DFT results

MACE-MPA-0 (machine-learned potential) predicts that Au9CuAg2 (C2/m) has a formation energy of -0.03 eV per atom. HSE06 gives stannite HgCu2GeS4 (I-42m) a formation energy of -0.41 eV per atom. HSE06 gives Sn2Ti3Zr3Ge (P-62m) a formation energy of -0.67 eV per atom. HSE06 gives Pb2SrTe3 (P-3m1) (remark: doubtful: it includes the strain energy of another functional's geometry) a formation energy of -0.94 eV per atom. r2SCAN predicts that ordered MgGeP1.5As0.5 (Pm) has a formation energy of -0.31 eV per atom. HSE06 predicts that Pt8Fe3 (C2/m) has a formation energy of -0.42 eV per atom. PBEsol predicts that Sn2TaPb3O9 (P-3m1) has a formation energy of -1.69 eV per atom. optB88-vdW gives Sc2AgGa2 (P4/mbm) (remark: doubtful: it includes the strain energy of another functional's geometry) a formation energy of -0.52 eV per atom. PET-OMat-S (machine-learned potential) predicts that Al6Ni4PtIr (I4mm) has a formation energy of -0.74 eV per atom. PBEsol predicts that Ca2IrO4 (I4/mmm) has a formation energy of -2.00 eV per atom. HSE06 gives CoAuS2 (R-3m) (remark: doubtful: it includes the strain energy of another functional's geometry) a formation energy of -0.45 eV per atom. r2SCAN gives Ba3O (Cmme) a formation energy of -1.34 eV per atom.